DFT results

## cubic MnZnGa₄O₈ (space group F-43m)
HSE results
net spin moment: 0.4 Bohr magnetons per atom